RuWVTa [P4mm, #99], -4.5% [110] uniaxial strain / r²SCAN / average DOS within approximately ±0.2 eV of the Fermi level: 0.424 states/eV per atom / average electron speed at the Fermi level: 3.650 10⁵ m/s / E_strained − E_unstrained: 26.80 meV/atom / uniaxial stress (tension positive): -12.38 GPa
MnCrCaP₂ [I4̄m2, #119], under biaxial strain of -3% in the (100) plane / SCAN+rVV10 / average DOS within approximately ±0.2 eV of the Fermi level: 0.407 states/eV per atom / spin polarisation near the Fermi level: -9.29 % / maximum local spin moment: 1.951 Bohr magnetons
YGe₃ [Cmcm, #63], +2% [010] uniaxial strain / v2-sregTM / average DOS within approximately ±0.2 eV of the Fermi level: 0.298 states/eV per atom
Ta2CrRu [Fm-3m] / GAM / average DOS within approximately ±0.2 eV of the Fermi level: 0.295 states/eV per atom / average electron speed at the Fermi level: 3.534 10⁵ m/s
BaPt3Cu2 [P6/mmm] / TM / average DOS within approximately ±0.2 eV of the Fermi level: 0.487 states/eV per atom
ZnZrMg [P4/nmm, #129] / r²SCAN / average DOS within approximately ±0.2 eV of the Fermi level: 0.523 states/eV per atom
Al₂Pd₅La [I4/mmm, #139] / PBEsol+SOC / average DOS within approximately ±0.2 eV of the Fermi level: 0.307 states/eV per atom
PdMg₃Ca₂ [R3̄m, #166] / LDA (remark: doubtful) / average DOS within approximately ±0.2 eV of the Fermi level: 0.565 states/eV per atom
NiPdGe [P4/nmm, #129], -0.5% [001] uniaxial strain / rMS-RPBEl / average DOS within approximately ±0.2 eV of the Fermi level: 0.163 states/eV per atom / E_strained − E_unstrained: 0.154 meV/atom / uniaxial stress (tension positive): -1.015 GPa
L12 Pt₃Zr [Pm3̄m, #221], (001) plane strained biaxially by +1.5%, remaining dimensions unchanged / r²SCAN / average DOS within approximately ±0.2 eV of the Fermi level: 0.160 states/eV per atom / average electron speed at the Fermi level: 3.790 10⁵ m/s / E_strained − E_unstrained: 11.78 meV/atom / average in-plane normal stress (+ tensile, − compressive): 7.443 GPa
GaLa₃O [Pm3̄m, #221] / HSE / average DOS within approximately ±0.2 eV of the Fermi level: 0.337 states/eV per atom
SnAgSr [P6₃/mmc, #194], at the lattice parameters of BaAgSn / HSE / average DOS within approximately ±0.2 eV of the Fermi level: 0.629 states/eV per atom
ordered Zr₀.₅Ti₀.₅Si [Pmn2₁, #31] / GGA-PBEsol / average DOS within approximately ±0.2 eV of the Fermi level: 0.296 states/eV per atom / G_VRH: 101.8 GPa / Hill-averaged Young's modulus: 250.0 GPa / Poisson's ratio (Voigt–Reuss–Hill average): 0.228 / longitudinal wave speed cL in a polycrystal: 7.530 km/s / aggregate shear-wave velocity VS: 4.469 km/s
AgNi₄Sb [C2/m, #12] / LDA / average DOS within approximately ±0.2 eV of the Fermi level: 0.835 states/eV per atom
W₂N [Pmmn, #59] / r²SCAN / average DOS within approximately ±0.2 eV of the Fermi level: 0.311 states/eV per atom / Drude plasma energy ħω_p averaged over directions: 4.416 eV / orientation-averaged ρλ product: 14.25 10⁻¹⁶ Ω m²
Pb₂AuNi [P3̄m1, #164] / OFR2 / average DOS within approximately ±0.2 eV of the Fermi level: 0.567 states/eV per atom / average electron speed at the Fermi level: 6.756 10⁵ m/s